DFT results

Compound; Symmetry; Method; Harmonic mean of the directional hole effective masses [mₑ]
ordered Ge₀.₂₅Si₀.₇₅O₂; C2/m, monoclinic; r²SCAN; 1.257
ordered AlSe₀.₅S₀.₅; R3m, rhombohedral; r2SCAN+rVV10; 0.582